DFT results

We ran RPBE//rev-vdW-DF2 on adsorbed Al(CH3)3 on Rh(100) (remark: the same calculation in rev-vdW-DF2 missed its lab check on binding energies) and found that its harmonic free energy of adsorption at 10 Pa (200 °C) is 0.71 eV, its harmonic free energy of adsorption at 10 Pa (300 °C) is 1.01 eV and its harmonic free energy of adsorption at 10 Pa (400 °C) is 1.31 eV.
We ran harmonic transition-state theory on rev-vdW-DF2 on the dissociation of Ir(cyclo[C(CH2)CHCHCHCH])(COD)* into Ir(COD)* and cyclo[C(CH2)CHCHCHCH]* on the Ir(111) surface (cod: 1,5-cyclooctadiene) (remark: this method missed its lab check on barriers; an adsorbate's ring lies on the surface, and has nearly left its metal) and found that its log10 of the forward rate constant in s⁻¹ (200 °C) is 9.2, its log10 of the forward rate constant in s⁻¹ (300 °C) is 10.0 and its log10 of the forward rate constant in s⁻¹ (400 °C) is 10.5.
When breakup of surface-bound H2 into 2 adsorbed H on Mo5Si3(110) terminated by Si is calculated with r2SCAN+rVV10//rev-vdW-DF2 (remark: not checked against measurements), the reaction energy (each species adsorbed separately) is -1.17 eV.
When the reaction SiH3CH3* → CH3* + SiH3* on Si-terminated CoSi2(111) precovered with 2.7 Me-amd per nm² (1.49 nm² cell, Me-amd: N,N'-dimethylacetamidinate) is calculated with RPBE//rev-vdW-DF2 (remark: the layer rearranges into a lower form than its reference; the layer has a lower arrangement that the search missed; counts from the reactant's rearranged layer; the top may be too high, as its layer is in a higher form than the reactant's; the barrier may be too low, as DFT didn't follow the whole path; the reactant is unbound in this method, so this means little), the activation barrier from the adsorbed reactant is 2.34 eV.
When Cr on Zr's site in ZrSiO4 (I41/amd) (with the pure elements as reservoirs) is calculated with rev-vdW-DF2 with HSE06 band edges (remark: not checked against measurements), the formation energy with Fermi level in mid gap is 6.56 eV and the most stable charge with Fermi level in mid gap is -1 e.
We ran PBEsol on HSE06 geometries on Si_Ga–Fe_Ga in β-gallium oxide (C2/m) (charge +1, spin 5/2, on the Ga site with 4 O at a mean 1.84 Å and the Ga site with 6 O at a mean 2.00 Å, about Cs symmetry, nucleus: O with 2 Ga at 1.84 Å and 1 Fe at 1.96 Å, 1.96 Å from the atom with the most spin) and found that its isotropic ¹⁷O hyperfine coupling a is -17.3 MHz, its axial ¹⁷O hyperfine coupling b (A∥ = a + 2b) is -1.51 MHz, its quadrupole coupling eQVzz/h of ¹⁷O is 5.35 MHz and its net spin on the atom (in its Voronoi cell) is 0.154 electrons.
When interstitial Ca in amorphous Si2N2O (charge 0, mean over cells) is calculated with DD-PBE0 on r2SCAN geometries (remark: not checked against measurements; a learned potential made the glass; the guest binds to a flaw of the glass in some cells; a lower path may be missing; the glass settles at the lowest site, which raises the barrier), the barrier to migrate 10 Å from its lowest site is 3.66 eV.
We ran HSE06 on a near-interface H interstitial at SiO2 on GaN(1-100) (1.9 Å into the amorphous SiO2 from interface 2, bonded to 1 O at charge +1, bonded to 1 Si at charge -1, Fermi level at the VBM of GaN, against H2 molecules) (remark: one site in one model; not checked against measurements) and found that its formation energy (charge +1) is -2.47 eV.
We ran PBEsol on r2SCAN+rVV10 geometries on the Pt(111)/Pca2_1-Hf0.5Zr0.5O2(111)/Pt(111) junction in short circuit (6 cation planes thick, ordered alloy, fcc Pt strained to fit the film, abrupt single-domain model, polarization counted from cubic fluorite, with 1/2 O removed for each outermost cation at its top interface, polarized toward the top interface) (remark: the same calculation in HSE06 missed its lab check; an electrode reconstructed) and found that its electron barrier (interface that the polarization points away from) is 2.10 eV, its electron barrier (interface that the polarization points toward) is 1.89 eV, its hole barrier (interface that the polarization points away from) is 1.92 eV and its hole barrier (interface that the polarization points toward) is 2.13 eV.
When the formation of MoBr* and HBr* from MoBr2* and H* on Si-terminated MoSi2(10-11) (hexagonal phase) is calculated with r2SCAN+rVV10//rev-vdW-DF2 (remark: this method puts whole depositions too far uphill), the reaction energy (each species adsorbed separately) is 1.49 eV.
When one Fe atom on free-standing monolayer 1T-HfS2 with two S vacancies, one in each face and as close as they can be is calculated with r2SCAN+rVV10 (remark: this method missed its lab check), the energy relative to the free atom (at the transition state for passing through) is -2.65 eV, the energy relative to bulk Fe (at the transition state for passing through) is 2.23 eV and the energy relative to an adatom on the pristine sheet (at the transition state for passing through) is 0.96 eV.
We ran PBEsol (partly with r2SCAN force constants) + T-matrix and Boltzmann transport on Si on In's site in wurtzite InN (P63mc) (charge +1, no free-carrier scattering, 1e20 defects/cm³, averaged over directions) (remark: the same calculation in r2SCAN missed its lab check on dopants that give free carriers; the defect's scattering is probably a little low; the host's gap nearly or wholly closes in this functional) and found that its lattice thermal conductivity at 300 K (with only the defect's force-constant change) is 68.9 W/(m K).
When substitutional lithium on an tungsten site in a-W4N (mean over sites) is calculated with RPBE on r2SCAN geometries (remark: not checked against measurements; a learned potential made the glass), the substitution energy (against bulk Li and bulk W) is 0.67 eV.
When a single Rh adatom on monolayer MoTe2 is calculated with transition-state theory on HSE06//r2SCAN+rVV10 with r2SCAN+rVV10's prefactor (remark: the same calculation in r2SCAN+rVV10 missed its lab check on barriers), the rate per path of hopping in the easiest direction (25 °C) is 7.6 s⁻¹, the rate per path of hopping in the easiest direction (100 °C) is 2000 s⁻¹, the rate per path of hopping in the easiest direction (250 °C) is 1.1e+06 s⁻¹ and the rate per path of hopping in the easiest direction (400 °C) is 3.8e+07 s⁻¹.
When Cu_Sc at the Al3Sc(111)//Ru(0001) CSL interface (one solute atom per 0.87 nm², matched at 3:13 surface cells, rotated by 16.1°, Ru strained by 2.7% and 2.7%) is calculated with r2SCAN (remark: this method missed its lab check; an idealized interface, with no sites tried inside the Ru; the conductor would break within itself first), the Rice-Wang change in the work of separation per solute atom (negative if embrittling) (solute on the Ru fracture surface) is 1.92 eV and the change in the work of separation per area (solute on the Ru fracture surface) is 0.35 J/m².
We ran optB88-vdW on rev-vdW-DF2 geometries on an ordered monolayer of the thiol C12H26S (R-SH → RS* + ½ H2, R = dodecyl) on pristine Ti(0001) (3.85 molecules per nm², 2 per cell) (remark: not checked against measurements; r2SCAN+rVV10's magnetism here may be an artefact; without spin, though the layer may be magnetic) and found that its reaction energy per molecule (from the uncoated surface and the gas, negative if favourable) is -4.18 eV.
We ran TASK on r2SCAN geometries on MgZnO2 (Pmc21) with Mo replacing 6.25% of the Mg atoms, i.e. 1.3×10²¹ Mo atoms per cm³ (ordered alloy, periodic array of neutral dopants, at the undoped r2SCAN lattice, site symmetry 1, no spin-orbit coupling) (remark: not checked against measurements; another form is close in energy, and other methods may prefer it; its carriers are neither clearly free nor bound) and found that its calculated mean energy of the third-lowest majority-spin impurity band in the gap (above the valence band edge) is 3.61 eV, its calculated bottom of the third-lowest majority-spin impurity band in the gap (above the valence band edge) is 3.42 eV, its calculated top of the third-lowest majority-spin impurity band in the gap (above the valence band edge) is 3.64 eV, its filling of the third-lowest majority-spin impurity band in the gap is 100 %, its share on Mo of the third-lowest majority-spin impurity band in the gap is 67 % and its share on Mo's neighbors of the third-lowest majority-spin impurity band in the gap is 21 %.
When the first intermediate in the aqueous cleavage of the Si-Si bond of Si(OH)3-Si(SiH3)3 (a cluster model of silicon) by water (3 further explicit waters, in pure water, associative path; at this point: adduct) is calculated with ωB97M-V/SMD//B3LYP-D4, the Si-Si Wiberg bond order (bond to the leaving group) is 0.84, the intrinsic atomic orbital charge on the central Si is 1.56 e and the intrinsic atomic orbital charge on the leaving Si is -0.28 e.
We ran r2SCAN with HSE06 band edges on the point defect Zr_Ta in ferroelectric lithium tantalate (R3c) (remark: less sure for a partly filled d or f shell; the host's gap is unsure; this method missed its lab check) and found that its transition level above valence band (+3/-1) is 1.06 eV and its transition level below conduction band (+3/-1) is 4.38 eV.
When monoclinic (P21/c) Hf0.5Zr0.5O2 with La on 6.25% of the cation sites and Cl on 3.12% of the anion sites (stress-free, one quasi-random Hf15Zr15La2O62Cl2 cell) is calculated with r2SCAN+rVV10, the density is 7.848 g/cm³ and the effective polar phonon frequency is 326 cm-1.
We ran PBE0-D3(BJ) on r2SCAN+rVV10 geometries on the reaction Si-H + NH3 → Si-NH2 + H2 of one molecule with one Si-H bond in amorphous hydrogenated silicon-rich nitride (SiN:H) with 13 atomic percent hydrogen (simulation cell Si52N56H16) (at one 1.49 Å bond picked for a low product, with the attacked Si bonded to 1 H, 2 N and 1 Si, and the leaving H to 1 Si) (remark: not checked against measurements; the glass is a bond-switching model) and found that its energy of the molecule beside the bond before it reacts (relative to the free gas and the empty glass) is -0.51 eV.
When beryllium oxide (BeO) (P63mc) (wurtzite structure, in tension along [2-1-10], other stresses relaxed) is calculated with PBEsol, the true tensile stress (at 1% tensile strain) is 3.77 GPa, the true tensile stress (at 2.5% tensile strain) is 9.04 GPa, the true tensile stress (at 5% tensile strain) is 16.8 GPa, the true tensile stress (at 7.5% tensile strain) is 23.4 GPa, the true tensile stress (at 10% tensile strain) is 29.0 GPa and the true tensile stress (at 12.5% tensile strain) is 33.6 GPa.
When inward transport of H at the Al-terminated γ-TiAl(110) surface (indices of the four-atom cell, the most weakly bound atom of an adsorbed layer of 10.2 H atoms/nm² (7 per cell), with the others left on the surface, from its most stable site up to 2.15 Å deep to that 2.15 to 5 Å deep) is calculated with r2SCAN+rVV10 on rescaled rev-vdW-DF2 geometries (remark: not checked against measurements; the slab may have a lower magnetic state), the overall barrier (without zero-point energy) is 0.49 eV.
When the gas-phase reaction WOF4(PH3) → WOF4 + PH3 is calculated with a collision-limit estimate on r2SCAN-D4//PBE0-D3(BJ) (remark: not checked against measurements; at the collision or kT/h limit), the log10 of an upper bound on the high-pressure rate constant in s⁻¹ (400 °C) is 13.1.
When an extra C atom in amorphous WN (in one cell, at the most stable site, with nearby atoms W 2.04, W 2.11, W 2.17, W 2.23, W 2.25, W 2.31 Å away) is calculated with r2SCAN (remark: a most stable site has a host atom moved to another place, and a lower one may have been missed; a learned potential made the glass), the Bader charge of C is -1.56 e, the rough partial volume of C is 5.0 Å³ and the largest displacement of a host atom (one of N) is 2.44 Å.
When Re_2/GaAs(110) (clean surface) (unreacted with the surface) is calculated with HSE06+D3(BJ)//r2SCAN+rVV10 (remark: the same calculation in r2SCAN+rVV10 missed its lab check; may include a change of the surface itself; an atom lies within the surface; rests on an intact structure that is metastable against reacting with the surface; the flat form isn't level), the energy of the heaped or upright form less the flat-lying form is 0.56 eV.
When the oxygen interstitial (O_i) in the vicinity of the monolayer MoS2/a-HfO2 interface (0.1 Å into the monolayer MoS2 from interface 2, bonded to 3 Hf at charge +2, bonded to 3 Hf at charge -2) is calculated with TASK (remark: one site in one model; includes a wider rearrangement of the stack; the defect moves or rebonds away from this site; the same calculation in HSE06 missed its lab check), the effective correlation energy U (charge +1) is -0.84 eV.
When the point defect Ge_i in nickel disilicide (NiSi2) (Fm-3m) is calculated with optB86b-vdW on r2SCAN geometries (remark: not checked against measurements; it pushes an atom of Si off its site), the solution energy (against bulk Ge) is 4.02 eV.
When a Si dangling bond (backed by two Si and one Ge, a model of the Pb1 centre) with added NH2 near the interface of SiO2 layer on Si0.75Ge0.25(001) strained to match silicon in-plane (1.0 Å into the Si0.75Ge0.25 from interface 1) is calculated with r2SCAN (remark: one site in one model; the site was built around H, so may be tight; a lower structure may be missing; the passivant also bonds to other atoms; its depth differs with its charge; not checked against measurements), the binding energy (positive if bound) relative to a free NH2 radical (charge 0 before and after) is 3.67 eV, the binding energy (positive if bound) relative to a free NH2 radical (Fermi level at the VBM of Si0.75Ge0.25) is 3.67 eV, the binding energy (positive if bound) relative to a free NH2 radical (Fermi level at mid-gap of Si0.75Ge0.25) is 3.67 eV and the binding energy (positive if bound) relative to a free NH2 radical (Fermi level at the CBM of Si0.75Ge0.25) is 3.66 eV.
We ran r2SCAN on r2SCAN+rVV10 geometries on a surface F atom (bonded to Al; accepting an H bond from S; level with the adsorbate-free surface's top heavy atom; one of 5 alike) beside intact adsorbed EtSH on (0001) surface of AlN with three fluorine atoms for every four outermost aluminum atoms (coverage 1.00 per nm²) (remark: the slab has an unscreened polarization field; a bond of the surface opens) and found that its Bader charge of F (ground state) is -0.84 e, its Bader charge of F (with the core hole, counting its charge) is -0.02 e and its range of the initial-state F 1s shifts over the like atoms (highest less lowest) is 0.54 eV.
When the point defect Pd_W in tungsten mononitride (WN) (Pm-3m) is calculated with optB86b-vdW on r2SCAN geometries (remark: not checked against measurements), the solution energy (against bulk Pd and bulk W) is 3.30 eV.
We ran transition-state theory with Eckart tunneling on PW6B95-D3(BJ)//ωB97X-D3(BJ) on the gas-phase protolysis MoI4 + HCOOH → Mo(HCOO)I3 + HI (remark: the same calculation in ωB97M-V missed its lab check on rates) and found that its log10 of the rate constant in cm³ molecule⁻¹ s⁻¹ (100 °C, high-pressure limit) is -19.9, its log10 of the rate constant in cm³ molecule⁻¹ s⁻¹ (200 °C, high-pressure limit) is -18.6, its log10 of the rate constant in cm³ molecule⁻¹ s⁻¹ (300 °C, high-pressure limit) is -17.7 and its log10 of the rate constant in cm³ molecule⁻¹ s⁻¹ (400 °C, high-pressure limit) is -17.0.